First-principles data

formula & system & functional & remark & supercell dipole moment change due to adsorption, positive when the positive end points to the vacuum [e Å] & zero-point vibrational energy correction to E_ads [eV] & entropy change upon adsorption within the harmonic approximation, T = 250 °C, p = 1 bar [J/(mol K)] \\
\hline
amorphous HfO2 with 6.7 OH per nm² & (dimethylamino)dimethyl(3,3,3-trifluoropropyl)silane adsorbed, 1.19 nm² cell & r²SCAN+rVV10 & one patch of a glass that a learned potential made & 0.25 & 0.09 & -233 \\